## aminated m-HfO2(001) with 3.8 bridging NH2/nm² and 3.8 bridging OH/nm², N atom (in C6H18HfN3; bonded to 2 C and Hf, and to Hf of the surface) of the adsorbed product of the step N-H* + Hf(NMe2)4 → N-Hf(NMe2)3* + HNMe2, coverage = 0.95/nm2
HSE06 ΔSCF on r²SCAN+rVV10 geometries results
remark: its lab check passed, but had no case like this; the surface is metastable, as it has a lower form; the product may have lower forms
N 1s core-level binding energy (CLBE, from the surface's pre-adsorption vacuum level, aligned to one measured peak): 402.30 eV

## Si0.5Ge0.5(100)-(2×1) with the dangling bond of every dimer atom saturated by one H, surface Ge atom (bonded to H and 2 Ge, and to Si of the adsorbate; 0.1 Å above the adsorbate-free surface's top heavy atom) beside reacted SiH2 (inserted into a surface Ge-Si bond), coverage = 0.82/nm2
r²SCAN on r²SCAN+rVV10 geometries results
remark: one random arrangement of the alloy; other products may be lower
Bader effective charge of germanium in the ground state: 0.15 e
Ge Bader charge (core-hole state, incl. hole charge): -0.25 e

## electron-impact cracking of SiCl2(NH2)2 gas to SiCl(NH2)2⁺ + Cl + 2e⁻
PBE0-D3(BJ)//ωB97X-D3(BJ) results
remark: not checked against measurements
thermodynamic threshold (T = 0 K): 11.09 eV

## Hf in place of one Ti atom 1.3 Å below the Al-terminated Al3Ti(110) surface
rev-vdW-DF2 results
remark: this method missed its lab check on pure metals; reference state: run without spin, though it may be magnetic
energy of segregation from the corresponding site 4.0 Å deep to this site (negative if favorable): -0.01 eV

## amorphous-phase InGaZnO4, O atom (bonded to 3 In; to 4 In without the defect; 2.45 Å from the defect) at an O vacancy holding one H (charge -1; as H on metal; the missing O was bonded to 3 In and 1 Zn; nearest metals In at 2.1 Å, Zn at 2.3 Å, In at 2.5 Å, In at 2.8 Å and Ga at 3.0 Å)
HSE06 on r²SCAN geometries results
remark: such values missed their lab check; a learned potential made the glass; it may ionize in a larger cell; metals trap two of the electrons, and in HSE06 such forms are almost never as stable as charge +1; includes a lasting rearrangement of the glass
C_Q(¹⁷O): 6.51 MHz

## reaction Mo(N(CH3)2)4(g) + 2 Si2H6(g) → Mo(s) + 4 SiH3N(CH3)2(g)
RPBE//rev-vdW-DF2 results
remark: this method missed its lab check, putting depositions too far uphill
electronic reaction energy ΔE_r: -2.65 eV
Gibbs reaction energy at 200 °C, all gases at 1 bar each: -3.35 eV
Gibbs reaction energy at 300 °C, all gases at 1 bar each: -3.51 eV
Gibbs reaction energy at 400 °C, all gases at 1 bar each: -3.66 eV

## Si(100)-2×1:H, with a single H on every dimer atom, reaction Si-H* + aniline → Si-NHPh* + H2, 10 Pa gas pressure, 1.18 nm² cell
transition-state theory on HSE06-D3(BJ)//r²SCAN+rVV10 results
remark: r2SCAN+rVV10 missed its lab check on sticking probabilities; a lower path may exist; with estimated vibrations
decadic logarithm of the rate coefficient in s⁻¹ for reaction out of the adsorbed state at 250 °C: -4.1

## α-cristobalite SiO2(101) surface with 4.9 single silanol groups per nm², O atom (in C3H8ClOSi; bonded to H and Si; accepting an H bond from O, donating an H bond to O) of the adsorbed product of the step O-Si(nPr)Cl2* + H2O → O-Si(nPr)Cl(OH)* + HCl (earlier: Si(nPr)Cl3 binds at O-H and loses Cl as HCl), coverage = 0.61/nm2
r²SCAN ΔSCF on r²SCAN+rVV10 geometries results
remark: not checked against measurements; the product may have lower forms
O 1s chemical shift referenced to the oxygen atom bonded to 2 H in the free H2O molecule: -1.64 eV
initial-state part of BE(O 1s) − BE(1s of O bonded to 2 H in H2O gas): 0.59 eV
final-state effect on the O 1s core-electron binding energy shift from O bonded to 2 H in gaseous H2O: -2.23 eV